Q: What does r2SCAN on HSE06 geometries give for Ga on Al's site next to interstitial Cu in alpha-Al2O3 (space group R-3c) (charge 0, spin 1/2, about C3 symmetry) (remark: this charge is never the stable one)?
A: The sum of Al atomic spin populations is 0.02 electrons, the sum of Cu atomic spin populations is 0.17 electrons, the sum of Ga atomic spin populations is 0.33 electrons and the sum of O atomic spin populations is 0.49 electrons.

Q: What does PBEsol on HSE06 geometries give for a Zr atom occupying an Al lattice site complexed with a Zn atom occupying an Al lattice site in 2H-AlN (charge -1, spin 1/2, about Cs symmetry)?
A: The sum of Al atomic spin populations is 0.19 electrons, the sum of N atomic spin populations is 0.24 electrons, the sum of Zn atomic spin populations is 0.02 electrons and the sum of Zr atomic spin populations is 0.55 electrons.